Compound & System & Theory & Remark & Principal ⁷³Ge hyperfine value (smallest in size) [MHz] & Principal ⁷³Ge hyperfine value (middle in size) [MHz] & Principal ⁷³Ge hyperfine value (largest in size) [MHz] \\
\hline
corundum (aluminium oxide) & F_O-Ge_Al pair, charge -1, spin 1/2, about C1 symmetry, nucleus: Ge with 2 O at 1.94 to 1.95 Å, part of the defect and with the most spin & HSE & this charge is never the stable one; the isotropic part lacks core polarization & 38.5 & 40.7 & -94.9 \\